Simulation summary

Within r²SCAN+rVV10, MnGeTe$_2$ [P4/nmm] is found to have a density of 5.61 g/cc, a ΔE vs. competing phases of 45 meV/atom and an E$_{coh}$ of 3.41 eV atom⁻¹. Within PBE, Sn$_2$Fe$_3$Sb [P6/mmm] is found to have a density of 7.99 g/cc, an E$_{coh}$ of 3.92 eV atom⁻¹ and a DOS(E$_F$) of 0.69 per eV per atom. UScBa$_2$O$_6$ [Fm$\bar{3}$m] was studied in r2SCAN, where its density equals 7.05 g/cc, its ΔE vs. competing phases equals -79 meV/atom and its E$_{coh}$ equals 6.64 eV atom⁻¹. Within r2SCAN, Ba2AlOsO6 [Fm-3m] is found to have a density of 7.88 g/cc and an E$_{coh}$ of 5.81 eV atom⁻¹. FeHfP [P$\bar{6}$2m] (no spin) was studied in r2SCAN, where its density equals 10.91 g/cc, its E$_{coh}$ equals 5.67 eV atom⁻¹ and its DOS(E$_F$) equals 0.705 per eV per atom. MnCsF$_4$ [P4/mbm] was studied in r²SCAN+U+rVV10, where its density equals 4.39 g/cc and its ΔE vs. competing phases equals 8 meV/atom. Within r2SCAN, VMnS$_2$ [R$\bar{3}$m] is found to have a density of 4.23 g/cc, a ΔE vs. competing phases of 74 meV/atom and an E$_{coh}$ of 4.60 eV atom⁻¹. Li$_3$GeBO$_5$ [P2$_1$] was studied in PBE, where its density equals 3.30 g/cc, its ΔE vs. competing phases equals 49 meV/atom and its E$_{coh}$ equals 5.13 eV atom⁻¹. CoMn$_2$As [I4$_1$/amd] was studied in r2SCAN, where its density equals 7.15 g/cc, its E$_{coh}$ equals 3.79 eV atom⁻¹ and its DOS(E$_F$) equals 0.28 per eV per atom. Within r2SCAN, Cd$_2$MgLi$_3$P$_3$ [P3m1] is found to have a density of 3.61 g/cc, a ΔE vs. competing phases of 1 meV/atom and an E$_{coh}$ of 2.76 eV atom⁻¹. Within r2SCAN, NpK$_3$F$_8$ [I4/mmm] is found to have a density of 4.13 g/cc, a ΔE vs. competing phases of -28 meV/atom and an E$_{coh}$ of 4.57 eV atom⁻¹. Pb$_2$KCsF$_6$ [P4/mmm] was studied in PBE, where its density equals 5.02 g/cc, its ΔE vs. competing phases equals 44 meV/atom and its E$_{coh}$ equals 3.91 eV atom⁻¹. Within PBE, BaHfB$_2$O$_6$ [R$\bar{3}$] is found to have a density of 5.37 g/cc, a ΔE vs. competing phases of -32 meV/atom and an E$_{coh}$ of 6.91 eV atom⁻¹. MgClF [Pnma] was studied in PBE, where its density equals 2.33 g/cc, its ΔE vs. competing phases equals 63 meV/atom and its E$_{coh}$ equals 4.01 eV atom⁻¹. NaCo2Mn3O8 [C2/m] was studied in r2SCAN, where its density equals 4.98 g/cc and its E$_{coh}$ equals 4.86 eV atom⁻¹. MnAuSb [F-43m] was studied in PBE, where its density equals 9.29 g/cc, its ΔE vs. competing phases equals 116 meV/atom, its E$_{coh}$ equals 3.16 eV atom⁻¹ and its DOS(E$_F$) equals 0.10 per eV per atom. When VBaS3 (P63/mmc) is measured, the density is 4.28 g/cm³ (hexagonal, X-ray diffraction). hexagonal VBaS$_3$ was studied in r2SCAN, where its density equals 4.21 g/cc, its E$_{coh}$ equals 4.75 eV atom⁻¹ and its DOS(E$_F$) equals 0.43 per eV per atom. Ba$_5$B$_3$O$_9$Cl [C222$_1$] was studied in r2SCAN, where its density equals 4.82 g/cc, its ΔE vs. competing phases equals -14 meV/atom and its E$_{coh}$ equals 6.14 eV atom⁻¹. Within r2SCAN, TlNaRb$_2$F$_6$ [Fm$\bar{3}$m] is found to have a density of 5.00 g/cc, a ΔE vs. competing phases of -26 meV/atom and an E$_{coh}$ of 3.67 eV atom⁻¹. Within r²SCAN+rVV10, Rb$_4$N$_8$I$_2$ [Pmm2] is found to have a density of 3.38 g/cc and an E$_{coh}$ of 3.72 eV atom⁻¹. Within r²SCAN+rVV10, Ti$_3$S$_2$Br$_6$ [P$\bar{3}$m1] (no spin) is found to have a density of 4.29 g/cc, an E$_{coh}$ of 4.13 eV atom⁻¹ and a DOS(E$_F$) of 0.577 per eV per atom. Bi$_3$TlO$_4$Cl$_2$ [P4/mmm] was studied in r²SCAN+rVV10, where its density equals 8.17 g/cc, its ΔE vs. competing phases equals 21 meV/atom and its E$_{coh}$ equals 3.76 eV atom⁻¹. Within r²SCAN+rVV10, YSr$_2$KSe$_4$ [Cmmm] is found to have a density of 4.36 g/cc, a ΔE vs. competing phases of 8 meV/atom and an E$_{coh}$ of 4.71 eV atom⁻¹. SnPtIrSrSi [P4/nmm] was studied in r2SCAN, where its density equals 10.44 g/cc, its E$_{coh}$ equals 5.41 eV atom⁻¹ and its DOS(E$_F$) equals 0.313 per eV per atom.